First-principles data

O vacancy with added F near the SiO₂/Si(001) interface (model 2), 0.8 Å from interface 1 on the Si side by HISS (remark: one site in one model; not checked against measurements) => passivation reaction energy referenced to molecular F₂ (EF at Si mid-gap, negative = exothermic) -3.51 eV, ΔE_pass (from HF, 1/2 H₂ released, EF at Si midgap, negative if exothermic) -0.47 eV